Calculated properties

Within r2SCAN, Ba3Ge5(111) in Cmcm (terminated by Ba over Ba and BaGe2) is found to have a surface energy γ of 0.54 J m⁻².

Within r2SCAN, Cl migration by the interstitial mechanism in Al2O3 (corundum, charge +1) (remark: this method missed its lab check) is found to have a three-dimensional diffusion barrier of 1.63 eV.

A Li substitutional on Zn in MgZnSe2 in Pmn21 was studied in DD-RSH-CAM (remark: further charges may be stable), where its (−1/0) thermodynamic transition level above the valence band edge equals 0.54 eV and its (−1/0) thermodynamic transition level below the conduction band edge equals 3.27 eV.

Vanadium on the In site in InVO4-V was studied in r2SCAN with HSE06 band edges (remark: further charges may be stable), where its unpaired-spin count for q = +2 equals 0.00, its unpaired-spin count for q = +1 equals 1 and its unpaired-spin count for q = 0 equals 2.

Within r2SCAN, Sc7Si2Te2(010) in Imm2 (terminated by ScTe2 over Sc) is found to have a workfunction of 4.05 eV.

Sc on the Ba site in BaSc2Si3O10 in P21/m was studied in HSE06, where its (0/+1) thermodynamic transition level above the valence band edge equals 4.56 eV, its (0/+1) thermodynamic transition level below the conduction band edge equals 2.27 eV, its (−2/0) thermodynamic transition level above the valence band edge equals 5.97 eV, its (−2/0) thermodynamic transition level below the conduction band edge equals 0.87 eV, its (−3/−2) thermodynamic transition level above the valence band edge equals 6.46 eV and its (−3/−2) thermodynamic transition level below the conduction band edge equals 0.38 eV.

A Mg vacancy defect in LiMg4Os2H13 in P63/mmc (site 4e at 0 0 0.15) was studied in r2SCAN with HSE06 band edges (remark: further charges may be stable), where its zero-phonon line energy E_ZPL for capture of an electron by the defect with charge +2 equals 2.73 eV, its lattice relaxation energy for electron capture by the +2 charge state equals 1.70 eV, its mean phonon energy ħω for electron capture at q = +2 equals 65 meV, its classical activation energy for non-radiative electron capture by a centre of charge +2 equals 0.16 eV, its luminescence band maximum for radiative capture of an electron by the defect with charge +2 equals 1.03 eV and its full width at half maximum of the emission band at room temperature for electron capture at charge +2 equals 0.85 eV.

Within r2SCAN with HSE06 band edges, a Sn substitutional on Bi in BiScO4 in Cmmm (in equilibrium with the phases into which the crystal would decompose) (remark: further charges may be stable) is found to have a formation energy E_f of the defect with charge +1 for a Fermi level at the top of the valence band of 1.85 eV, a formation energy E_f of the defect with charge 0 for a Fermi level at the top of the valence band of 1.45 eV and a formation energy E_f of the defect with charge -1 for a Fermi level at the top of the valence band of 2.08 eV.

Within r2SCAN+rVV10, BaP2(10-1) in P21/c (terminated by Ba over Ba and P) is found to have a workfunction of 2.86 eV.

An Al substitutional on Hf in HfZrO4 in Pc (an ordered alloy) was studied in r2SCAN, where its (−1/0) thermodynamic transition level above the valence band edge equals 0.38 eV.

Within r2SCAN, Pb(OH)Cl(001) in Pnma (terminated by Cl over H) is found to have a bulk CBM minus lowest unoccupied surface-state energy of 0.12 eV and a mean in-plane tensile surface stress of 0.1 N/m.

Within r2SCAN, layered perovskite Sr2Nb2O7(010) in Cmc21 (terminated by O over Sr, O and Nb) is found to have a surface relaxation Δz of the outer O atoms (relative to the slab center, outward positive) of -0.07 Å.

The (10-1) surface of PSe in P21/c (ending in Se over P, from the bulk band edges) was studied in HSE06, where its IP equals 6.09 eV.

Within HSE06, Ca on Zr's site next to Ga on Zr's site in monoclinic ZrO2 in P21/c is found to have a total magnetic moment in charge state -3 of 0 Bohr magnetons.

Within r2SCAN+rVV10, C14H10Li2O6(10-2) in P21/c (terminated by H over H and 2 C) is found to have a surface relaxation Δz of the outer H atoms (relative to the slab center, outward positive) of 0.09 Å.

P on the In site in Ca3InP3 in Pnma was studied in HSE06 (remark: further charges may be stable), where its (0/+2) thermodynamic transition level above the valence band edge equals 0.71 eV, its (0/+2) thermodynamic transition level below the conduction band edge equals 0.97 eV, its (−1/0) thermodynamic transition level above the valence band edge equals 1.24 eV, its (−1/0) thermodynamic transition level below the conduction band edge equals 0.43 eV, its (−2/−1) thermodynamic transition level above the valence band edge equals 1.25 eV and its (−2/−1) thermodynamic transition level below the conduction band edge equals 0.43 eV.